DFT results

formula; space group; system; functional; volume [Å³/atom]
Sn₃Ag₃Y₃SrBa₂; Imm2; -2% (100) biaxial strain; r2SCAN; 28.9